First-principles data

A C atom (in C5H7O2; bonded to H and 2 C) of reacted acetylacetone (enol) (split into C5H7O2 (on Si) and H (on Si)) on bare Si(111), with adatoms and rest atoms (2×2) (coverage 0.65 per nm²) was studied in r2SCAN+rVV10 (remark: the real surface's full reconstruction is left out; other products may be lower), where its bond distance R(C–H) equals 1.08 Å, its minimum C–C bond length equals 1.39 Å, its length of the longest carbon–carbon bond equals 1.40 Å and its perpendicular height above the outermost heavy atom of the adsorbate-free substrate equals 2.8 Å. Within r2SCAN+rVV10, a C atom (in C9H9O3Ru; bonded to 2 H and C, and to Pt of the surface) of the adsorbed product of the step Ru(dmbd)(CO)3 → C9H9O3Ru* + H* (Ru(dmbd)(CO)3 dissociates at a C-H bond of one of the diene's methyls; dmbd = 2,3-dimethylbutadiene) on Pt(111), with a quarter layer of O in fcc hollows (2×2) (coverage 0.94 per nm²) (remark: the program warned about the relaxation's electronic state; the product may have lower forms) is found to have a bond distance R(C–H) of 1.09 Å, an internuclear distance of the carbon-carbon bond of 1.47 Å, a d(C–Pt_surf) of 2.11 Å and a perpendicular height above the outermost heavy atom of the adsorbate-free substrate of 1.1 Å. A C atom (bonded to 3 H and O) of intact adsorbed SiMe3(OMe) on clean (-111) face of ZrO2 in the monoclinic phase (coverage 0.75 per nm²) was studied in r2SCAN+rVV10 (remark: at best metastable, as a reacted form is lower), where its bond distance R(C–H) equals 1.09 Å, its bond distance R(C–O) equals 1.45 Å and its perpendicular height above the outermost heavy atom of the adsorbate-free substrate equals 1.8 Å. A C atom (bonded to H and 2 C, and to 3 Ta of the surface; one of 2 alike) of intact adsorbed HfCp(NMe2)3 on clean Ta(110) (coverage 0.81 per nm²) was studied in r2SCAN+rVV10 (remark: partly dissociated, with a bond stretched by over 18%), where its bond distance R(C–H) equals 1.10 Å, its minimum C–C bond length equals 1.49 Å, its length of the longest carbon–carbon bond equals 1.55 Å, its closest C–Ta contact distance to the surface equals 2.34 Å, its longest C–Ta bond length to the surface equals 2.63 Å and its perpendicular height above the outermost heavy atom of the adsorbate-free substrate equals 1.8 Å.